{"compound": "melt-quenched amorphous InGaZnO4 (quench rate 270 K/ps)", "system": "O atom (bonded to 3 In and 1 Ga; 2.55 Å from the defect) at interstitial H (charge -1; as a hydroxyl; nearest metals Zn at 2.3 Å, In at 2.5 Å, In at 2.6 Å, In at 2.7 Å and In at 2.9 Å)", "method": "r²SCAN", "remark": "not checked against measurements; a learned potential made the glass; metals trap two of the electrons, and in HSE06 such forms are almost never as stable as charge +1; without the cell's charged background, about 0.2 eV higher per unit of positive charge; with the core hole its sign may differ", "initial-state O 1s core-level binding energy shift relative to the O average in the defect-free film [eV]": 0.23, "O 1s binding energy shift in the initial-state approximation, relative to the same atom without the defect [eV]": -0.22}